Relaxed structures from a DFT study of an ordered monolayer of C6H6O (R-OH → RO* + ½ H2, R = phenyl) on bare Ta(110)

They can include metastable forms, forms that only their symmetry keeps from distorting, and reference structures, such as a clean host or a free molecule. Many lattices were held, and may come from another functional. Learned potentials proposed many of the starting structures, and made any amorphous part.

A slab (12 C, 10 H, 2 O and 20 Ta atoms), relaxed in rev-vdW-DF2 with the first 10 atoms held:
44
Lattice="-6.6556 2.6893 0 -0.9508 -5.3786 0 0 0 30" pbc="T T F"
Ta -2.852 -4.034 1
Ta -6.656 -1.345 1
Ta -3.803 -1.345 1
Ta -0.951 -1.345 1
Ta -4.754 1.345 1
Ta -4.754 -2.689 3.329
Ta -1.902 -2.689 3.329
Ta -5.705 0 3.329
Ta -2.852 0 3.329
Ta 0 0 3.329
Ta -0.948 -1.362 5.647
Ta -6.647 -1.348 5.644
Ta -3.789 -1.331 5.619
Ta -2.854 -4.038 5.698
Ta -4.752 1.342 5.672
Ta -4.748 -2.583 7.882
Ta -6.647 2.64 7.876
Ta -1.871 -2.712 7.957
Ta -2.842 -0.063 7.978
Ta -5.699 -0.008 7.952
O -2.288 -4.454 9.339
O -4.293 1.141 9.311
H -4.016 -2.304 10.561
C -1.994 -4.696 10.687
H -2.225 -1.11 10.746
C -4.23 1.272 10.705
H -0.795 -2.922 10.866
H -5.336 -0.532 11.1
C -4.483 -3.026 11.244
C -1.595 -0.428 11.326
C -1.197 -3.795 11.387
C -4.816 0.322 11.537
C -4.349 -2.908 12.625
C -0.965 -4.007 12.746
C -1.354 -0.626 12.683
C -4.676 0.457 12.92
H -3.783 -2.072 13.035
H -1.792 -1.489 13.184
H -7.023 -0.597 13.302
C -1.512 -5.109 13.4
C -3.968 1.523 13.471
H -5.101 -0.302 13.579
H -0.377 0.112 14.465
H -4.801 -3.772 14.554

A slab (12 C, 10 H, 2 O and 20 Ta atoms), relaxed in rev-vdW-DF2 with the first 10 atoms held:
44
Lattice="-6.6556 2.6893 0 -0.9508 -5.3786 0 0 0 30" pbc="T T F"
Ta -2.852 -4.034 1
Ta -6.656 -1.345 1
Ta -3.803 -1.345 1
Ta -0.951 -1.345 1
Ta -4.754 1.345 1
Ta -4.754 -2.689 3.329
Ta -1.902 -2.689 3.329
Ta -5.705 0 3.329
Ta -2.852 0 3.329
Ta 0 0 3.329
Ta -6.66 -1.334 5.645
Ta -3.817 -1.349 5.642
Ta -2.851 -4.038 5.674
Ta -0.948 -1.345 5.655
Ta -4.756 1.355 5.68
Ta -7.552 -2.706 7.787
Ta -1.905 -2.695 7.939
Ta -4.773 -2.607 7.901
Ta -2.86 -0.047 7.91
Ta -5.747 -0.015 8.24
O -3.394 -3.706 9.266
O -5.856 0.098 10.168
H -2.133 -1.841 10.64
C -3.328 -3.641 10.669
H -3.518 -0.065 10.94
H -6.464 2.426 11.211
C -2.625 -2.597 11.265
C -2.984 0.748 11.435
C -5.996 0.335 11.485
C -6.307 1.624 11.942
H -5.528 -1.698 12.028
C -5.793 -0.707 12.402
C -2.563 -2.528 12.657
C -2.917 0.833 12.826
H -2.005 -1.719 13.123
C -6.4 1.863 13.312
C -3.195 -3.492 13.44
H -3.415 0.074 13.428
H -0.947 -5.202 13.657
C -5.892 -0.452 13.769
C -6.191 0.832 14.233
H -3.152 -3.427 14.531
H -5.714 -1.267 14.476
H -6.262 1.029 15.305

A slab (12 C, 10 H, 2 O and 20 Ta atoms), relaxed in rev-vdW-DF2 with the first 10 atoms held:
44
Lattice="6.6556 5.3786 0 -3.8032 2.6893 0 0 0 30" pbc="T T F"
Ta -1.902 1.345 1
Ta 0.951 1.345 1
Ta 0 4.034 1
Ta 2.852 4.034 1
Ta 1.902 6.723 1
Ta 0 0 3.329
Ta -0.951 2.689 3.329
Ta 1.902 2.689 3.329
Ta 0.951 5.379 3.329
Ta 3.803 5.379 3.329
Ta 2.856 4.029 5.626
Ta 1.908 6.723 5.617
Ta 0.96 1.336 5.66
Ta -0.001 4.036 5.657
Ta 4.752 6.719 5.66
Ta 1.946 2.693 7.88
Ta 0.97 5.385 7.93
Ta 3.803 5.358 7.943
Ta 2.86 8.014 7.888
Ta -0.981 2.694 7.981
O 0.556 3.693 9.317
O 5.309 6.295 9.356
H 2.195 6.766 10.612
H 1.389 1.697 10.711
C 0.65 3.691 10.713
C 5.256 6.093 10.744
H 3.736 3.02 10.926
H -2.145 2.683 11.127
C 1.103 2.54 11.346
C 5.667 4.877 11.283
C 0.284 4.813 11.445
C -1.825 1.746 11.576
C 1.17 2.498 12.734
C 5.663 4.707 12.667
C 0.348 4.757 12.839
C -1.835 1.559 12.956
H 2.214 6.453 13.079
H 1.524 1.595 13.228
H 0.031 5.626 13.416
C 0.79 3.607 13.489
C 5.236 5.729 13.512
H -2.173 2.364 13.608
H 0.831 3.572 14.581
H 5.237 5.588 14.596

A slab (12 C, 10 H, 2 O and 20 Ta atoms), relaxed in rev-vdW-DF2 with the first 10 atoms held:
44
Lattice="-6.6556 2.6893 0 -0.9508 -5.3786 0 0 0 30" pbc="T T F"
Ta -2.852 -4.034 1
Ta -6.656 -1.345 1
Ta -3.803 -1.345 1
Ta -0.951 -1.345 1
Ta -4.754 1.345 1
Ta -4.754 -2.689 3.329
Ta -1.902 -2.689 3.329
Ta -5.705 0 3.329
Ta -2.852 0 3.329
Ta 0 0 3.329
Ta -0.965 -1.373 5.612
Ta -6.639 -1.322 5.61
Ta -2.851 -4.044 5.687
Ta -3.807 -1.378 5.652
Ta -4.756 1.339 5.689
Ta -7.591 -2.682 7.776
Ta -2.913 -0.062 7.859
Ta -1.932 -2.685 8.042
Ta -5.707 -0.057 8.049
Ta -4.805 -2.756 8.241
O -1.448 -0.798 9.334
C -6.76 1.487 9.612
C -4.23 0.687 9.836
O -2.837 -3.124 9.851
C -6.732 -2.797 9.945
H -3.231 0.339 10.148
C -6.586 0.209 10.243
C -5.445 -3.291 10.296
C -5.271 -0.239 10.327
H -7.116 -1.965 10.529
H -0.736 -2.932 10.809
H -5.003 -1.091 10.943
C -2.741 -3.122 11.212
H -4.99 -2.972 11.238
H -1.347 0.149 11.348
H -3.129 -1.016 11.453
C -2.44 -4.308 11.907
C -2.93 -1.951 11.966
C -2.298 -4.307 13.295
C -2.854 -1.973 13.357
H -1.064 0.144 13.797
H -3.048 -1.053 13.911
C -2.523 -3.147 14.035
H -2.438 -3.156 15.123

A slab (12 C, 10 H, 2 O and 24 Ta atoms), relaxed in rev-vdW-DF2 with the first 12 atoms held:
48
Lattice="-8.5573 0 0 -0.9508 -5.3786 0 0 0 30" pbc="T T F"
Ta -8.557 -4.034 1
Ta -5.705 -4.034 1
Ta -2.852 -4.034 1
Ta -6.656 -1.345 1
Ta -3.803 -1.345 1
Ta -0.951 -1.345 1
Ta -7.607 -2.689 3.329
Ta -4.754 -2.689 3.329
Ta -1.902 -2.689 3.329
Ta -5.705 0 3.329
Ta -2.852 0 3.329
Ta 0 0 3.329
Ta -8.573 -4.046 5.636
Ta -5.711 -4.033 5.636
Ta -2.85 -4.012 5.643
Ta -6.671 -1.351 5.68
Ta -3.809 -1.333 5.657
Ta -0.949 -1.333 5.694
Ta -4.729 -2.72 7.849
Ta -6.651 -5.369 7.93
Ta -3.848 -5.3 7.898
Ta -7.623 -2.791 7.917
Ta -0.958 -5.306 7.997
Ta -1.92 -2.646 7.964
O -7.104 -1.14 9.306
O -1.537 -0.927 9.339
H -5.962 -3.156 10.587
C -6.709 -1.129 10.658
C -1.581 -0.881 10.74
H -3.236 -4.22 10.803
H -0.913 -2.91 10.903
H -8.33 -4.492 10.95
C -6.1 -2.258 11.205
C -7.861 -5.359 11.42
C -2.939 -5.095 11.391
C -1.205 -2.014 11.458
C -5.681 -2.226 12.536
C -7.445 -5.341 12.752
C -2.936 -5.07 12.788
C -1.203 -1.975 12.852
H -5.206 -3.111 12.963
H -7.598 -4.439 13.348
H -3.232 -4.154 13.304
C -5.873 -1.081 13.314
H -0.895 -2.861 13.413
C -1.588 -0.811 13.522
H -5.543 -1.061 14.355
H -1.576 -0.777 14.614

A slab (12 C, 10 H, 2 O and 24 Ta atoms), relaxed in rev-vdW-DF2 with the first 12 atoms held:
48
Lattice="0 8.0679 0 -5.7048 0 0 0 0 30" pbc="T T F"
Ta -4.754 1.345 1
Ta -1.902 1.345 1
Ta -2.852 4.034 1
Ta 0 4.034 1
Ta -3.803 6.723 1
Ta -0.951 6.723 1
Ta -2.852 0 3.329
Ta 0 0 3.329
Ta -3.803 2.689 3.329
Ta -0.951 2.689 3.329
Ta -4.754 5.379 3.329
Ta -1.902 5.379 3.329
Ta -1.887 1.34 5.65
Ta -3.798 6.721 5.638
Ta -0.951 6.726 5.644
Ta -4.745 1.343 5.682
Ta -2.868 4.041 5.654
Ta -0.011 4.032 5.684
Ta -3.749 2.674 7.94
Ta -4.735 5.385 7.926
Ta -1.944 5.42 7.901
Ta -2.796 8.031 7.895
Ta -0.015 8.067 7.944
Ta -1.019 2.699 7.951
O -4.227 0.953 9.306
O -0.506 4.41 9.331
C -4.163 1.013 10.706
C -0.698 4.704 10.691
H -2.554 3.611 10.817
H -4.567 5.843 10.814
H -2.277 8.025 10.802
H -0.361 2.014 10.859
C -3.068 0.46 11.373
C -5.195 1.637 11.405
C -1.828 4.225 11.358
C -5.454 5.488 11.353
C -2.014 4.552 12.703
C -5.652 5.809 12.697
C -3.001 0.567 12.764
C -5.112 1.749 12.794
H -2.902 4.18 13.22
H -4.914 6.433 13.207
H -2.145 0.133 13.287
H -0.209 2.258 13.335
C -1.08 5.348 13.374
C -4.012 1.22 13.476
H -1.233 5.604 14.425
H -3.946 1.31 14.563

A slab (12 C, 10 H, 2 O and 24 Ta atoms), relaxed in rev-vdW-DF2 with the first 12 atoms held:
48
Lattice="-4.754 5.3786 0 -3.8032 -5.3786 0 0 0 30" pbc="T T F"
Ta -2.852 -4.034 1
Ta -6.656 -1.345 1
Ta -3.803 -1.345 1
Ta -0.951 -1.345 1
Ta -4.754 1.345 1
Ta -1.902 1.345 1
Ta -4.754 -2.689 3.329
Ta -1.902 -2.689 3.329
Ta -5.705 0 3.329
Ta -2.852 0 3.329
Ta 0 0 3.329
Ta -3.803 2.689 3.329
Ta -2.856 -4.037 5.635
Ta -1.916 1.35 5.646
Ta -4.761 1.351 5.629
Ta -6.664 -1.338 5.685
Ta -3.808 -1.337 5.657
Ta -0.955 -1.34 5.688
Ta -4.743 -2.721 7.845
Ta -1.935 -2.704 7.948
Ta -2.898 0.05 7.917
Ta -5.69 0.053 7.935
Ta -3.802 2.64 7.939
Ta -3.829 -5.326 7.986
O -7.089 -1.035 9.315
O -1.545 -1.035 9.329
H -5.522 -2.715 10.6
C -1.669 -1.094 10.728
C -6.768 -0.954 10.683
H -2.923 0.659 10.803
H -5.244 2.484 10.885
H -7.927 0.84 10.987
C -5.933 -1.923 11.24
C -2.414 -0.116 11.387
C -5.799 3.256 11.432
C -7.297 0.077 11.458
C -5.646 -1.876 12.604
C -2.501 -0.15 12.779
C -7.02 0.101 12.825
C -5.881 3.241 12.824
H -4.983 -2.629 13.038
H -3.087 0.614 13.297
C -6.198 -0.87 13.403
H -7.456 0.89 13.442
H -5.367 2.453 13.379
C -1.849 -1.152 13.503
H -5.982 -0.841 14.473
H -1.907 -1.168 14.594

A slab (12 C, 10 H, 2 O and 24 Ta atoms), relaxed in rev-vdW-DF2 with the first 12 atoms held:
48
Lattice="2.8524 8.0679 0 -5.7048 0 0 0 0 30" pbc="T T F"
Ta -4.754 1.345 1
Ta -1.902 1.345 1
Ta -2.852 4.034 1
Ta 0 4.034 1
Ta -0.951 6.723 1
Ta 1.902 6.723 1
Ta -2.852 0 3.329
Ta 0 0 3.329
Ta -3.803 2.689 3.329
Ta -0.951 2.689 3.329
Ta -1.902 5.379 3.329
Ta 0.951 5.379 3.329
Ta -4.729 1.381 5.622
Ta -0.965 6.734 5.647
Ta 1.867 6.698 5.604
Ta -1.894 1.366 5.676
Ta -2.839 4.032 5.656
Ta -0.007 4.032 5.661
Ta 2.799 8.055 7.837
Ta -3.792 2.719 8.042
Ta -0.827 2.657 8.016
Ta -1.785 5.348 7.969
Ta 0.971 5.438 7.977
Ta -2.965 0.062 8.139
O 1.47 7.102 9.289
O -3.331 4.489 9.429
C -0.559 1.193 9.872
C -1.879 7.258 9.919
C 0.57 2.135 9.963
C 2.494 7.825 9.981
C -3.774 1.492 10.056
H -1.744 6.208 10.244
C -3.635 0.065 10.299
H -1.511 1.561 10.267
H -3.098 2.087 10.683
H 0.454 2.94 10.701
C -3.343 4.573 10.82
H 0.391 5.438 10.906
H -1.365 3.746 11.007
H -0.046 7.787 11.03
C -2.232 4.134 11.547
C 1.255 5.104 11.488
C -2.233 4.22 12.941
C 1.272 5.208 12.879
H 0.411 5.645 13.39
H -1.366 3.858 13.498
C -3.33 4.764 13.612
H -3.325 4.843 14.701

A slab (12 C, 10 H, 2 O and 28 Ta atoms), relaxed in rev-vdW-DF2 with the first 14 atoms held:
52
Lattice="-9.5081 2.6893 0 -0.9508 -5.3786 0 0 0 30" pbc="T T F"
Ta -2.852 -4.034 1
Ta -9.508 -1.345 1
Ta -6.656 -1.345 1
Ta -3.803 -1.345 1
Ta -0.951 -1.345 1
Ta -7.606 1.345 1
Ta -4.754 1.345 1
Ta -7.606 -2.689 3.329
Ta -4.754 -2.689 3.329
Ta -1.902 -2.689 3.329
Ta -8.557 0 3.329
Ta -5.705 0 3.329
Ta -2.852 0 3.329
Ta 0 0 3.329
Ta -3.82 -1.367 5.634
Ta -0.939 -1.31 5.621
Ta -7.591 1.357 5.648
Ta -2.876 -4.047 5.651
Ta -6.658 -1.353 5.65
Ta -9.509 -1.329 5.655
Ta -4.752 1.34 5.692
Ta -7.56 -2.69 7.863
Ta -8.547 -0.014 7.92
Ta -2.927 -0.032 7.928
Ta -4.705 -2.674 7.994
Ta -1.807 -2.576 7.971
Ta -0.022 -0.007 8.016
Ta -5.74 -0.068 8.201
O -3.829 -4.094 9.554
C -2.398 -4.168 9.67
C -9.14 -1.654 9.774
C -9.804 -0.284 9.85
C -1.748 -2.91 10.102
H -8.091 -1.7 10.144
O -5.747 0.084 10.134
C -9.935 -2.735 10.34
C -0.871 0.019 10.278
H -9.242 0.417 10.468
H -1.52 -0.695 10.781
H -8.459 1.866 10.894
H -2.158 -2.428 10.998
H -4.522 -2.017 11.116
C -5.259 -0.007 11.391
C -4.607 -1.176 11.812
H -6.853 -3.396 11.926
C -5.404 1.074 12.274
C -4.09 -1.251 13.104
H -3.588 -2.167 13.428
C -4.884 0.984 13.564
C -4.221 -0.173 13.985
H -5.943 -3.546 14.244
H -3.815 -0.236 14.996

A slab (12 C, 10 H, 2 O and 28 Ta atoms), relaxed in rev-vdW-DF2 with the first 14 atoms held:
52
Lattice="-9.5081 2.6893 0 -0.9508 -5.3786 0 0 0 30" pbc="T T F"
Ta -2.852 -4.034 1
Ta -9.508 -1.345 1
Ta -6.656 -1.345 1
Ta -3.803 -1.345 1
Ta -0.951 -1.345 1
Ta -7.606 1.345 1
Ta -4.754 1.345 1
Ta -7.606 -2.689 3.329
Ta -4.754 -2.689 3.329
Ta -1.902 -2.689 3.329
Ta -8.557 0 3.329
Ta -5.705 0 3.329
Ta -2.852 0 3.329
Ta 0 0 3.329
Ta -2.847 -4.038 5.619
Ta -7.603 1.334 5.622
Ta -4.761 1.332 5.614
Ta -6.654 -1.352 5.678
Ta -3.808 -1.355 5.687
Ta -9.511 -1.344 5.68
Ta -0.935 -1.322 5.665
Ta -1.971 -2.649 7.83
Ta -7.659 -2.813 7.884
Ta -8.541 0.016 7.933
Ta -4.906 -2.75 7.957
Ta -5.619 0.028 7.984
Ta -0.001 -0.002 8.047
Ta -2.759 0.062 7.975
O -8.801 -1.643 9.366
O -5.051 -1.413 9.606
C -2.598 -1.268 9.747
H -2.433 -2.375 9.988
C -3.934 -0.75 10.098
H -0.497 -0.759 10.099
C -1.516 -0.289 10.098
C -8.612 -1.651 10.753
H -6.926 1.708 10.754
C -4.108 0.264 11.048
H -9.335 0.363 10.993
C -2.679 -4.728 11.168
H -5.131 0.522 11.332
C -8.099 -2.792 11.37
C -8.928 -0.515 11.499
C -3.951 -4.457 11.632
H -1.81 -4.222 11.599
H -4.116 -3.704 12.405
C -7.884 -2.783 12.75
C -8.72 -0.52 12.879
H -6.523 1.705 13.234
C -8.193 -1.651 13.509
H -8.972 0.37 13.459
H -8.025 -1.65 14.587

A slab (12 C, 10 H, 2 O and 28 Ta atoms), relaxed in rev-vdW-DF2 with the first 14 atoms held:
52
Lattice="-9.5081 2.6893 0 -0.9508 -5.3786 0 0 0 30" pbc="T T F"
Ta -2.852 -4.034 1
Ta -9.508 -1.345 1
Ta -6.656 -1.345 1
Ta -3.803 -1.345 1
Ta -0.951 -1.345 1
Ta -7.606 1.345 1
Ta -4.754 1.345 1
Ta -7.606 -2.689 3.329
Ta -4.754 -2.689 3.329
Ta -1.902 -2.689 3.329
Ta -8.557 0 3.329
Ta -5.705 0 3.329
Ta -2.852 0 3.329
Ta 0 0 3.329
Ta -5.711 -4.028 5.643
Ta -2.85 -4.041 5.614
Ta -3.817 -1.367 5.646
Ta -7.615 1.357 5.642
Ta -9.518 -1.345 5.687
Ta -6.659 -1.321 5.684
Ta -0.95 -1.33 5.654
Ta -7.61 -2.673 7.932
Ta -4.716 -2.724 7.937
Ta -1.806 -2.737 7.861
Ta -2.882 0.025 7.929
Ta -8.551 0.067 7.901
Ta -5.713 0.098 7.987
Ta -0.069 -0.023 8.128
O -4.31 -1.092 9.344
O -7.174 -0.983 9.329
C -1.904 -1.231 9.719
H -1.93 -2.394 9.885
C -3.204 -0.627 10.083
C -0.768 -0.547 10.385
H -9.314 1.606 10.37
C -7.016 -0.943 10.716
H -6.333 -2.974 10.781
H -7.561 1.132 10.873
C -3.361 0.332 11.081
H -4.377 0.649 11.329
C -1.917 -4.969 11.4
C -6.554 -2.082 11.377
C -7.275 0.232 11.423
C -3.192 -4.541 11.765
H -1.035 -4.557 11.902
H -3.325 -3.787 12.544
C -6.361 -2.046 12.758
C -7.11 0.249 12.81
H -5.984 -2.934 13.271
H -7.332 1.165 13.361
C -6.652 -0.886 13.483
H -6.513 -0.865 14.565

A slab (12 C, 10 H, 2 O and 28 Ta atoms), relaxed in rev-vdW-DF2 with the first 14 atoms held:
52
Lattice="0 8.0679 0 -6.6556 2.6893 0 0 0 30" pbc="T T F"
Ta -1.902 1.345 1
Ta -5.705 4.034 1
Ta -2.852 4.034 1
Ta 0 4.034 1
Ta -3.803 6.723 1
Ta -0.951 6.723 1
Ta -4.754 9.412 1
Ta 0 0 3.329
Ta -3.803 2.689 3.329
Ta -0.951 2.689 3.329
Ta -4.754 5.379 3.329
Ta -1.902 5.379 3.329
Ta -5.705 8.068 3.329
Ta -2.852 8.068 3.329
Ta -5.726 4.043 5.622
Ta -2.873 4.035 5.606
Ta -4.744 9.413 5.643
Ta -1.897 1.34 5.654
Ta -0.001 4.033 5.66
Ta -3.783 6.723 5.704
Ta -0.938 6.738 5.675
Ta -6.534 2.703 7.862
Ta -3.824 2.768 7.893
Ta -1.96 5.307 7.908
Ta -0.997 2.67 8.042
Ta -4.876 5.379 7.99
Ta -5.566 8.128 7.986
Ta -2.735 8.09 8.063
O -2.564 1.815 9.456
O -1.789 6.639 9.581
C -0.663 5.762 9.725
C -1.011 4.31 9.849
C -6.504 6.044 9.941
C -5.163 6.685 9.895
C -6.057 8.988 10.146
H -4.3 6.047 10.199
C -4.961 8.082 10.233
H -5.981 10.009 10.541
H -1.786 4.114 10.602
H -6.626 5.294 10.739
H -4.039 8.374 10.728
C -2.62 1.909 10.846
H -4.127 3.446 10.786
H -1.139 8.445 11.153
C -3.51 2.812 11.438
C -1.804 1.095 11.635
C -3.59 2.889 12.828
C -1.895 1.178 13.026
H -4.285 3.596 13.288
H -1.268 0.531 13.642
C -2.786 2.071 13.628
H -2.854 2.13 14.715
